rev-vdW-DF2 gives hexagonal Lu2AsTe (P63/mmc) (remark: doubtful: it includes the strain energy of another functional's geometry) a ΔHf of -1.4 eV per atom.
DD-PBE0 gives MgB2GeO6 (R-3) (at 8 GPa) a photon energy at which the absorption coefficient reaches 10 μm⁻¹ of 9.356 eV, a reflectivity at 589 nm of 6.215 %, an index of refraction at 589 nm of 1.664, a k at 589 nm of 0.000, an index of refraction at 193 nm of 1.775 and a k at 193 nm of 0.000.
r²SCAN predicts that cubic RuTiSrBaO6 (F-43m) (+4.5% axial strain along [111] at fixed cross-section) has a calculated E_gap of 0.0 eV.
r²SCAN predicts that monoclinic MnMg5S6 (C2/m) has a length of lattice vector a of 6.360 Å, a unit cell dimension b of 11.02 Å, a unit-cell parameter c of 6.360 Å, a calculated density of 2.915 g/cc, a mean distance to the closest neighbouring atom of 2.595 Å and an angle β between the conventional lattice vectors a and c of 109.5 degrees.
r²SCAN predicts that monoclinic MoFeY2CSi2 (Cm) has a ΔHf of -0.6 eV per atom.
GGA-PBEsol predicts that monoclinic FeZnLiO3 (C2) (remark: doubtful: it relaxed to a cell whose proportions differ from the given one's by over 8%) has a hole eff. mass (directional harmonic avg.) of 1.282 m_0 and a largest local magnetic moment (spin contribution) of 3.813 μB.
HSE predicts that rhombohedral GaCrF6 (R-3) (at the lattice parameters of CrAlF6) has a magnetic moment per atom of 0.4 μB/atom.
HSE06+D3 gives Te2PtS6 (C2/m) (+1.5% uniaxial strain along [010]) a maximum distance from Pt to its first-shell neighbors of 2.381 Å and a strain averaged over the two transverse directions of -0.467 %.